1. Ba3GaSiH5 (space group R3m): r2SCAN meta-GGA formation energy -0.56 eV/atom
2. Bi2S2BrCl (space group Pmm2): vdW-DF3-opt2 formation energy -0.63 eV/atom
3. LiV2O4 (space group P21212): r2SCAN+U net magnetic moment 0.43 μB/atom
4. K2PdBr2Cl2 (space group C2): HSE06 hybrid DFT theoretical band gap 3.00 eV